[DFT-PBEsol] Zr3Ru2NbN6 (P3m1): N(E) within ~0.4 eV of EF = 0.260 states/eV per atom, polycrystalline shear modulus in the Voigt-Reuss-Hill approximation = 158.6 GPa, VRH Young's modulus = 403.9 GPa, C11 = 546.3 GPa, C12 = 200.6 GPa, C13 = 211.9 GPa
[DFT-r2SCAN] C16 NiZr2 (I4/mcm): N(E) within ~0.4 eV of EF = 1.067 states/eV per atom, Γ-point frequency of the computational cell's topmost phonon branch = 206.7 cm-1
[DFT-PBEsol] NbSi4Ti4V (P4/m): N(E) within ~0.4 eV of EF = 0.562 states/eV per atom, polycrystalline shear modulus in the Voigt-Reuss-Hill approximation = 111.3 GPa, VRH Young's modulus = 273.6 GPa, Γ-point frequency of the computational cell's topmost phonon branch = 476.2 cm-1, mixing enthalpy with respect to P4/mbm Ti2NbSi2 and P4/mbm Ti2VSi2 = 6.955 meV/atom, ν_VRH = 0.229
[HSE06+D3(BJ)] ordered HfTe0.5Se0.5 (Imma) (remark: doubtful: it relaxed to a cell whose proportions differ from the given one's by over 8%): N(E) within ~0.4 eV of EF = 0.355 states/eV per atom, mixing enthalpy with respect to P4/nmm HfTe and P4/nmm HfSe = 40.02 meV/atom
[DFT-HSE06] FKN2Rb (C2/m): N(E) within ~0.4 eV of EF = 0.338 states/eV per atom, mixing enthalpy with respect to C2/m K2N2F and C2/m Rb2N2F = 5.15 meV/atom
[DFT-r2SCAN] BaCaSb (P4/nmm) (remark: doubtful: the average over energy may be far from the value at the Fermi level itself, and can even change the other way): N(E) within ~0.4 eV of EF = 1.121 states/eV per atom
[HISS] PdPtZn10 (C2/m): N(E) within ~0.4 eV of EF = 0.199 states/eV per atom
[DFT-PBEsol] IrPt4 (I4/m): N(E) within ~0.4 eV of EF = 1.379 states/eV per atom, Γ-point frequency of the computational cell's topmost phonon branch = 197.8 cm-1
[DFT-r2SCAN] Ni5Sn (Cmmm): N(E) within ~0.4 eV of EF = 0.941 states/eV per atom, near-EF spin polarization = -53.63 %, Γ-point frequency of the computational cell's topmost phonon branch = 281.5 cm-1, maximum spin magnetic moment on a single atom = 0.532 Bohr magnetons
[r²SCAN+D3(BJ)-ATM] ordered RhAsTe0.75S0.25 (Cm): N(E) within ~0.4 eV of EF = 0.117 states/eV per atom
[optPBE-vdW] CuLaLu2 (P4mm): N(E) within ~0.4 eV of EF = 1.319 states/eV per atom
[optPBE-vdW] GaV (P21/m): N(E) within ~0.4 eV of EF = 0.648 states/eV per atom
[DFT-PBEsol] Pd3Zn (R-3m): N(E) within ~0.4 eV of EF = 0.871 states/eV per atom
[vdW-DF-cx] In3Al5P6Sb2 (R3m): N(E) within ~0.4 eV of EF = 0.077 states/eV per atom
[DFT-r2SCAN] Al2GaV3Zn6 (C2/m), under 8 GPa: N(E) within ~0.4 eV of EF = 0.311 states/eV per atom
[DFT-r2SCAN] Ti2ZnSn (C2/m): N(E) within ~0.4 eV of EF = 0.709 states/eV per atom
[DFT-HSE06] ordered Ba0.5Sr0.5In0.5Ga0.5Al (Imm2): N(E) within ~0.4 eV of EF = 0.237 states/eV per atom, mixing enthalpy with respect to P4mm BaSrGa2Al2 and P4mm BaSrIn2Al2 = 6.032 meV/atom
[DFT-r2SCAN] Ir2Sc3Sn (P4/mmm): N(E) within ~0.4 eV of EF = 0.384 states/eV per atom
[vdW-DF-cx] BCaMg2N3 (P63/mmc), biaxial ε∥ = -0.5%, (0001) plane: N(E) within ~0.4 eV of EF = 0.185 states/eV per atom
[SOGGA] SnPb3S8 (P422): N(E) within ~0.4 eV of EF = 0.058 states/eV per atom
[DFT-r2SCAN] ordered Ca3Mg0.5Cd1.5In0.5Ga0.5 (I4mm): N(E) within ~0.4 eV of EF = 0.567 states/eV per atom, Γ-point frequency of the computational cell's topmost phonon branch = 207.5 cm-1, mixing enthalpy with respect to I4mm Ca6MgCd3Ga2 and I4mm Ca6MgCd3In2 = 5.447 meV/atom
[DFT (LDA)] Cr2V3W7 (Immm): N(E) within ~0.4 eV of EF = 0.527 states/eV per atom
[DFT-PBEsol] BaP2RhTi (F222): N(E) within ~0.4 eV of EF = 0.468 states/eV per atom
[r²SCAN+SOC] Ag10InSn (C2/m), +3% biaxial strain in the (001) plane: N(E) within ~0.4 eV of EF = 0.257 states/eV per atom
[TASK] Cr2Ir3Ru3 (Fmmm) (remark: doubtful): N(E) within ~0.4 eV of EF = 0.815 states/eV per atom, near-EF spin polarization = 14.12 %, maximum spin magnetic moment on a single atom = 3.231 Bohr magnetons
[DFT-HSE06] Au4ScZn (P-1): N(E) within ~0.4 eV of EF = 0.317 states/eV per atom
[optB88-vdW] Mo2ReS3Se2Te (Cm): N(E) within ~0.4 eV of EF = 0.567 states/eV per atom
[DFT (LDA)] ordered PdSe0.75S1.25 (P3m1): N(E) within ~0.4 eV of EF = 0.369 states/eV per atom
[DFT (LDA)] CCa2Ge2Os2 (C2/m): N(E) within ~0.4 eV of EF = 0.361 states/eV per atom
[DFT-HSE06] ordered Hf0.5Zr0.5H2 (P4/mmm): N(E) within ~0.4 eV of EF = 0.164 states/eV per atom
[r²SCAN-L] φ-AgIn2: N(E) within ~0.4 eV of EF = 0.412 states/eV per atom
[r²SCAN+rVV10] ordered CrIn0.5Ga0.5O4 (Imm2), lattice fixed to that of Mo2InGaO8: N(E) within ~0.4 eV of EF = 0.344 states/eV per atom, near-EF spin polarization = 99.84 %, maximum spin magnetic moment on a single atom = 1.605 Bohr magnetons